Cs₂AgH₂I₂F₃(061) slab (C2, monoclinic) | r²SCAN+rVV10 (remark: perhaps lowered by a distortion) | specific surface energy 0.24 J/m2
Au4HgSb12 (Im-3), (100) surface | r2SCAN meta-GGA | specific surface energy 0.44 J/m2
NaMn₁₅Se₁₅At (C2, monoclinic) | HSE06 hybrid DFT | atomic volume 26.8 A^3/atom
Ag₂HgGeSe₂S₂ (P1, triclinic) | r2SCAN meta-GGA | calculated bandgap 0.71 eV
MgFeRh₂(210) slab (Fm-3m, cubic) | r2SCAN meta-GGA | work function Φ 4.06 eV
Ba24Zr3RuO31S (Cm) | r2SCAN meta-GGA (remark: the magnetic order is undecided) | magnetic moment 0.03 Bohr magnetons per atom
Ca₃B₂N₄ (R-3m, rhombohedral) | r2SCAN meta-GGA | ΔH_f -1.35 eV/atom [observed: Ca3B2N4 (phase not stated): formation enthalpy -1062.1 kJ/mol (298 K, oxide melt solution calorimetry)]
MgNi26Pd2In8Ga3N8 (Pm), (001) surface, no spin | r2SCAN meta-GGA | specific surface energy 0.94 J/m2
MgTiRuPt(110) slab (F-43m, cubic) | r2SCAN meta-GGA | specific surface energy 2.19 J/m2
Cu₄SeS₃ (P4mm, tetragonal) | r²SCAN+rVV10 | mass density 5.11 g/cc | decomposition energy (negative if stable) 151 meV/atom | cohesive energy per atom 3.67 eV/atom | density of states at the Fermi energy 0.77 per eV per atom
Mn₃Al₄ (Immm, orthorhombic) | r2SCAN meta-GGA | mass density 4.49 g/cc | decomposition energy (negative if stable) 121 meV/atom | cohesive energy per atom 3.62 eV/atom | density of states at the Fermi energy 0.53 per eV per atom
Ba₂Al₂S₅(010) slab (C2/c, monoclinic) | r2SCAN meta-GGA | specific surface energy 0.41 J/m2
Sr6O5Cl2 (R-3m) | r²SCAN+rVV10 | magnetic moment 0.00 Bohr magnetons per atom
CdPtO₂(OH)₂(001) slab (P2₁/c, monoclinic) | r²SCAN+rVV10 | specific surface energy 1.27 J/m2
LaCoGe (P4/nmm, tetragonal) | DFT (PBEsol) (remark: the magnetic order is undecided) | magnetic moment 0.12 Bohr magnetons per atom
Cs2SrP2O6 (R-3m), neutral O vacancy, O-rich | r2SCAN meta-GGA | formation energy 5.13 eV
BaSb2Te4 (Pnma), (101) surface | r²SCAN+rVV10 | specific surface energy 0.36 J/m2
NiZnAl2 (Fm-3m), (311) surface, no spin | r2SCAN meta-GGA | work function Φ 4.42 eV
Sc₂Fe₃Co (P4₃32, cubic) | r2SCAN meta-GGA | G 74 GPa | Young's modulus 186 GPa
Ti4C3N (R-3m), neutral N vacancy | r2SCAN meta-GGA | total magnetic moment change ΔM upon vacancy formation 0.00 Bohr magnetons
LiAgF₆ (P-31c, trigonal) | r²SCAN+rVV10 | ΔH_f -1.44 eV/atom
La8Sc8SbAsSe20Br2 (P1), (10-1) surface | r2SCAN meta-GGA | specific surface energy 0.57 J/m2
Hg₁₀GeTcTe₄S₈ (P1, triclinic) | r²SCAN+rVV10 | atomic volume 27.1 A^3/atom
Al₃MoO₆(0001) slab (R-3, rhombohedral) | r²SCAN+U | specific surface energy 1.51 J/m2
NiAs-type BaO (P63/mmc), (10-10) surface | r2SCAN meta-GGA | specific surface energy 0.70 J/m2
MgV2F12 (R-3) | r²SCAN+U+rVV10 | magnetic moment 0.00 Bohr magnetons per atom
FeTi₂N₃ (P2₁/m, monoclinic) | r2SCAN meta-GGA | mass density 5.65 g/cc | decomposition energy (negative if stable) 56 meV/atom | cohesive energy per atom 6.04 eV/atom | density of states at the Fermi energy 0.27 per eV per atom
TiNb₃Al₈ (P4/mmm, tetragonal), hydrogen interstitial (Hᵢ) | r2SCAN meta-GGA | E_b of one added H atom 0.97 eV | ΔV_rel(H_i) 1.0 Å^3 | ΔM_tot of the cell on adding one H atom 0.44 Bohr magnetons
HfTi₃O₈ (P2/c, monoclinic) | r²SCAN+rVV10 | bulk modulus B_0 196 GPa
YNi₃Ge₃ (P4/nmm, tetragonal) | r2SCAN meta-GGA | atomic volume 14.9 A^3/atom
Ba₁₁PbBi₈W₄O₃₆ (P1, triclinic), element: O, temperature: 1200, vacancies: 2 | PET-MAD corrected by r²SCAN, by classical dynamics (remark: from a line fitted to a curved Arrhenius plot) | E_a for O diffusion (2% O-site vacancies, DFT-corrected MLIP-MD) 0.93 eV
Ca2Y3Ge3 (P63/mcm), (11-22) surface | r2SCAN meta-GGA | work function Φ 2.80 eV